First-principles data

orthorhombic Al2O3 [Cmc2_1] by r2SCAN meta-GGA → lattice constant a 9.678 Å, lattice constant b 5.508 Å, lattice constant c 4.928 Å, density 2.578 g/cm³, mean distance to the nearest neighbour 1.723 Å, shortest distance from O to its first shell of neighbours 1.682 Å [experiment: Al2O3 (sapphire, R-3c): density 3.98 g/cm³ (293 K)]